ωB97X-D3(BJ) gives gaseous PO2F⁺ (doublet, cation of: fluorodioxophosphorus) a max. Hirshfeld spin on any one O atom of 0.84 and a net Hirshfeld spin population at the F site of 0.02. hybrid DFT (HSE06) predicts that extra H atom at an interstitial site near the amorphous SiO2/amorphous InGaZnO4 interface (on the a-InGaZnO4 side, 1.0 Å from interface 1, bonds: 1 O at charge +1, 2 Ga at charge -1) (remark: one site in one model) has a total spin magnetic moment (q = -1) of 0.00 μB, a nearest-neighbor distance of the H atom, to Ga, charge state -1 of 1.661 Å and an atomic charge of H in the intrinsic atomic orbital basis, charge state -1 of -0.20 e. RPBE predicts that the Re–vacancy pair moving on the Ru sublattice in Ru (elemental ruthenium) (path: the lowest for long-range travel) (remark: a rival form or path lies close; the same calculation in PBEsol missed its lab check) has a lowest principal value of the migration dipole tensor, P_saddle − ⟨P_ground⟩ with the ground state averaged over its orientations (positive when it dilates the lattice) of 1.0 eV, a ΔP_2 (ΔP_1 ≤ ΔP_2 ≤ ΔP_3), principal values of the saddle-point elastic dipole minus the orientation-averaged ground-state dipole, positive = expansive of 1.6 eV and a largest principal value of the saddle-point elastic dipole tensor relative to the orientationally averaged ground-state dipole tensor (positive for lattice expansion) of 13.0 eV. PBEsol on rescaled r2SCAN geometries predicts that the bound C–vacancy pair, with the vacancy on the Al site, in trigonal Ni2Al3 (P-3m1) (most favorable of the nonequivalent Al sites, C surrounded by 4 Ni and 1 Al, counting the cost of creating the vacancy, C supplied by CH4 with H2 evolution, Al chemical potential from its elemental phase) (remark: not checked against measurements) has a dissolution energy neglecting zero-point vibrations of 5.61 eV and an energy of solution corrected for zero-point vibrations using r2SCAN frequencies of 5.01 eV.